DFT-PBEsol run on Cu₆Ni₂Pt₃Co [Pmm2, no. 25] finished: volume = 12 Å³/atom